Calculated properties

crystal	space group	system	theory	remark	result
Ba2Pt3CuSn4	P-4m2	+4.5% [001] uniaxial strain	r2SCAN meta-GGA	doubtful	energy relative to the unstrained cell 11.44 meV/atom
BaMg2Si2O7	C2/c	-2% [100] uniaxial strain	r2SCAN meta-GGA	-	energy relative to the unstrained cell 1.294 meV/atom; uniaxial stress, positive in tension -1.605 GPa